Simulation summary

Formula & System & Method & Remark & Result \\
\hline
first transition state for Si-Ge bond cleavage by F⁻ in the SiGe cluster model Si(GeH3)(OH)2-GeH3 in water & 2 further explicit waters, etchant at 1 mol/L, associative path; at this point: Si-F forms & B3LYP-D4/C-PCM & - & Si(central)–Ge(leaving) bond length 2.399 Å; imaginary frequency (absolute value) 135 cm⁻¹; silicon–fluorine separation along the forming bond 2.139 Å; ∠(incoming group···central atom–leaving group) 80 degrees \\
first activated complex in the rupture of the Si–Ge linkage of SiH(GeH3)(OH)-GeH3 (cluster representing SiGe) by H2O with the participation of H3PO4 in the aqueous phase & 3 further explicit waters, etchant at 1 mol/L, direct path with no adduct; at this point: Si-O forms, Si-Ge breaks and H transfer & B3LYP-D4/C-PCM & - & Si(central)–Ge(leaving) bond length 3.037 Å; imaginary frequency (absolute value) 72 cm⁻¹; silicon–oxygen separation along the forming bond 1.714 Å; ∠(incoming group···central atom–leaving group) 174 degrees \\
first intermediate on the OH⁻ route, with N(CH3)4⁺, for aqueous cleavage of the Si–Ge bond of SiH(GeH3)(OH)–GeH3 (cluster model of SiGe) & 3 further explicit waters, etchant at 1 mol/L, its parts already together, associative path; at this point: adduct & B3LYP-D4/C-PCM & - & Si(central)–Ge(leaving) bond length 2.581 Å \\
second transition state in the aqueous oxidation of the Si-Ge bond of Si(GeH3)2(OH)-GeH3 (a cluster model of SiGe) by H2O2 with F⁻ & 3 further explicit waters, etchant at 1 mol/L, its parts already together, multistep oxidation; at this point: Ge-O forms, Si-Ge breaks, O-O breaks and H transfer & B3LYP-D4/C-PCM & - & Si(central)–Ge(leaving) bond length 2.494 Å; imaginary frequency (absolute value) 515 cm⁻¹ \\
transition state in the aqueous oxidation of the Si-Ge bond of SiH2(GeH3)-GeH3 (a cluster model of SiGe) by Cl2 & 3 further explicit waters, etchant at 1 mol/L, one-step oxidation; at this point: Si-Cl forms, Ge-Cl forms, Si-Ge breaks and Cl-Cl breaks & B3LYP-D4/C-PCM & - & Si(central)–Ge(leaving) bond length 2.580 Å; imaginary frequency (absolute value) 190 cm⁻¹; silicon–chlorine separation along the forming bond 2.635 Å; ∠(incoming group···central atom–leaving group) 67 degrees \\
transition state in the aqueous oxidation of the Si-Ge bond of Si(OH)3-GeH3 (a cluster model of SiGe) by ClO⁻ & 3 further explicit waters, etchant at 1 mol/L, one-step oxidation; at this point: Si-O forms, Ge-O forms, Si-Ge breaks and O-Cl breaks & B3LYP-D4/C-PCM & - & Si(central)–Ge(leaving) bond length 2.398 Å; imaginary frequency (absolute value) 124 cm⁻¹; silicon–oxygen separation along the forming bond 2.282 Å; ∠(incoming group···central atom–leaving group) 78 degrees \\
initial intermediate of aqueous cleavage of the Si-Ge bond in SiH2(GeH3)-GeH3, a cluster model for SiGe, by HF together with H3O⁺ & 3 further explicit waters, etchant at 1 mol/L, its parts already together, associative path; at this point: adduct & B3LYP-D4/C-PCM & - & Si(central)–Ge(leaving) bond length 2.394 Å; d(Si–F) of the new bond 1.925 Å; angle between the newly formed bond and the leaving-group bond 90 degrees \\
first transition state for Si-Ge bond cleavage by F⁻ in the SiGe cluster model SiH2(GeH3)-GeH3 in water & 2 further explicit waters, etchant at 1 mol/L, associative path; at this point: Si-F forms & B3LYP-D4/C-PCM & - & Si(central)–Ge(leaving) bond length 2.383 Å; imaginary frequency (absolute value) 90 cm⁻¹; silicon–fluorine separation along the forming bond 2.375 Å; ∠(incoming group···central atom–leaving group) 78 degrees \\
second transition state in the aqueous oxidation of the Si-Ge bond of Si(GeH3)2(OH)-GeH3 (a cluster model of SiGe) by H2O2 with HF & 3 further explicit waters, etchant at 1 mol/L, its parts already together, multistep oxidation; at this point: Ge-O forms, Si-Ge breaks, O-O breaks and 4 H transfers & B3LYP-D4/C-PCM & a structure keeps a stray imaginary mode & Si(central)–Ge(leaving) bond length 2.542 Å; imaginary frequency (absolute value) 425 cm⁻¹ \\
INT2, aqueous Si–Ge bond cleavage of cluster Si(OH)3–GeH3 (models SiGe) by HF2⁻ with NH4⁺ & 3 further explicit waters, etchant at 1 mol/L, its parts already together, associative path; at this point: with the bond broken and a new group on the center & B3LYP-D4/C-PCM & - & Si(central)–Ge(leaving) bond length 4.254 Å; d(Si–F) of the new bond 1.614 Å; angle between the newly formed bond and the leaving-group bond 141 degrees \\
intermediate of Si-Ge bond oxidation by H2O2 in water, computed on the SiH2(GeH3)-GeH3 cluster model of SiGe & 2 further explicit waters, etchant at 1 mol/L, multistep oxidation; at this point: adduct & B3LYP-D4/C-PCM & - & Si(central)–Ge(leaving) bond length 2.414 Å; d(Si–O) of the new bond 1.853 Å; angle between the newly formed bond and the leaving-group bond 84 degrees \\
first intermediate on the OH⁻ route, with N(CH3)4⁺, for aqueous cleavage of the Si–Ge bond of Si(OH)3–GeH3 (cluster model of SiGe) & 3 further explicit waters, etchant at 1 mol/L, its parts already together, associative path; at this point: adduct & B3LYP-D4/C-PCM & - & Si(central)–Ge(leaving) bond length 2.586 Å \\